Compound  Space group  Theory  Remark  BaNiO<sub>3</sub>–BaPdO<sub>3</sub> mixing energy (P63/mmc endmembers as reference) [meV per atom]
trigonal Ba<sub>2</sub>NiPdO<sub>6</sub>  P-3m1  DFT-r2SCAN  doubtful: the cell and its end members may not have kept one structure  2.664